Compound	Symmetry	Case	Method	Remark	Energy of formation [eV/atom]	measured
NbW$_{2}$S$_{3}$Se$_{3}$	P3m1, no. 156	-	PET-OMat-S (machine-learned potential)	doubtful: it includes the strain energy of another functional's geometry	-0.73	-
TiNi$_{2}$Al$_{5}$	Cm, no. 8	-	TM	doubtful: it includes the strain energy of another functional's geometry	-0.34	-
C2H6Hg	P21/c	-	r2SCAN+D3(BJ)	-	-0.06	-
Zr$_{4}$Te$_{5}$S	C2/m, no. 12	-	PET-OMAD-S (machine-learned potential)	-	-1.09	-
Ge$_{2}$H$_{12}$Ga$_{2}$N$_{2}$	P2$_{1}$/c, no. 14	-	rSCAN	doubtful: it includes the strain energy of another functional's geometry	-0.09	-
Ba$_{6}$MgZn$_{2}$In$_{3}$	Immm, no. 71	-	DFT (r2SCAN)	-	-0.34	-
Ti$_{9}$Cd$_{3}$CN$_{2}$	P$\bar{3}$m1, no. 164	-	MACE-MPA-0 (machine-learned potential)	-	-0.67	-
Sc$_{4}$O$_{3}$	I4/mmm, no. 139	-	WC	-	-2.74	-
Hf$_{6}$MoSi	Pm$\bar{3}$, no. 200	-	DFT-PBEsol	-	-0.06	-
Hf$_{3}$Pd$_{2}$Al$_{3}$	P$\bar{6}$2m, no. 189	-	rev-vdW-DF2	doubtful: it includes the strain energy of another functional's geometry	-0.55	-
ScBi$_{2}$O$_{4}$Cl	P4/mmm, no. 123	-	DFT-PBEsol	-	-2.02	-
Sc$_{3}$Au$_{2}$Zn$_{4}$	C2/m, no. 12	-	DFT (r2SCAN)	-	-0.59	-
BiTaSe$_{4}$	C2/m, no. 12	-	DFT (LDA)	doubtful: it includes the strain energy of another functional's geometry	-0.49	-
YSc2Au3	P4/mmm	-	optB88-vdW	-	-0.87	-
HfTa$_{2}$Mn$_{3}$	I4/mmm, no. 139	I4/mmm-ordered, unlike-pair fraction 56%	DFT-PBEsol	-	-0.23	-
La$_{2}$Se$_{2}$HF	P$\bar{6}$m2, no. 187	-	DFT-PBEsol	-	-2.29	-
Se7O6F30	R-3	-	rVV10	-	-1.35	-
SrLa$_{2}$RuO$_{6}$	R$\bar{3}$, no. 148	-	DFT (r2SCAN)	-	-2.84	-
Pb$_{5}$ZnSTe$_{5}$	P3m1, no. 156	-	PET-OMat-S+D3(BJ) (machine-learned potential)	-	-0.22	-
ZrTiIr	Imma	-	MS-PBEl	doubtful: it includes the strain energy of another functional's geometry	-0.81	-
Rb$_{3}$CoH$_{6}$	Fm$\bar{3}$m, no. 225	-	hybrid DFT (HSE06)	-	-0.24	-
CsKGe$_{2}$As$_{2}$	P3m1, no. 156	-	rSCAN	-	-0.35	-
wurtzite HgS	-	-	hybrid DFT (HSE06)	-	-0.21	HgS (P3121): formation enthalpy = -58.2 kJ/mol (298 K, red form)
Ge$_{3}$SnSeTe$_{3}$	R3m, no. 160	-	r2SCAN-L	doubtful: it includes the strain energy of another functional's geometry	-0.15	-
In$_{2}$Al$_{3}$P$_{4}$Sb	Cm, no. 8	-	hybrid DFT (HSE06)	doubtful: it includes the strain energy of another functional's geometry	-0.47	-
Cs$_{2}$K$_{2}$ZnBi$_{2}$	R$\bar{3}$m, no. 166	-	hybrid DFT (HSE06)	-	-0.43	-
TaRu$_{2}$Ni$_{3}$Al$_{4}$	P4mm, no. 99	-	SevenNet-0 (machine-learned potential)	-	-0.68	-
Ag4InSn2Sb	I4/mmm	-	rVV10	-	0.14	-
Y$_{4}$CuAg$_{2}$In	R$\bar{3}$m, no. 166	-	SOGGA	-	-0.34	-
NiAgAl2	Fm-3m	-	DFT (r2SCAN)	-	-0.25	-
Ti$_{5}$In$_{3}$	P6$_{3}$/mcm, no. 193	-	SOGGA	-	-0.11	-
Mg$_{3}$S$_{2}$Se	Cc, no. 9	-	DFT (LDA)	-	-1.44	-